Calculations on tetragonal Pt₂CuAl (I4/mmm, #139) with r²SCAN yield a lattice constant a of 4.002 Å and a lattice constant c of 6.869 Å.
With HSE06, we obtain for Se substituting for O (site 3 of 3) in Ca2Al2O5 (Ima2) (1 in 20) a lattice constant a of 14.90 Å, a lattice constant b of 5.433 Å, a lattice constant c of 5.264 Å, a mean distance from the doped site to its nearest neighbour of 2.211 Å and a change in volume per atom of 4.861 %.
Calculations on Mo substituting for V in Mg3VO4 (Pm-3m) (1 in 4) with r²SCAN yield a lattice constant a of 4.250 Å, a mean distance from the doped site to its 6 nearest neighbours of 2.175 Å and a change in volume per atom of 1.289 %.
Calculations on N substituting for O (next to 4 Ga) in CuGa5O8 (F-43m) (1 in 16) with r²SCAN yield a lattice constant a of 8.320 Å, a mean distance from the doped site to its 4 nearest neighbours of 1.934 Å and a change in volume per atom of -0.246 %.
With r²SCAN, we obtain for orthorhombic CsKCdSn (Amm2, #38) a lattice constant a of 6.735 Å, a lattice constant b of 11.58 Å and a lattice constant c of 8.797 Å.
With GGA-PBEsol, we obtain for SmRuGe (P4/nmm) a lattice constant a of 4.267 Å, a lattice constant c of 6.705 Å, a density of 8.815 g/cm³, a mean distance to the nearest neighbour of 2.666 Å and a mean distance from Sm to its 10 nearest neighbours of 3.140 Å.
With r²SCAN, we obtain for trigonal RbGaPH (P3m1, #156) a lattice constant a of 3.959 Å and a lattice constant c of 6.285 Å.
With r²SCAN, we obtain for S substituting for I in Rb3OI (P63/mmc) (1 in 6) a lattice constant a of 7.701 Å, a lattice constant c of 6.775 Å, a mean distance from the doped site to its 18 nearest neighbours of 4.132 Å and a change in volume per atom of -5.106 %.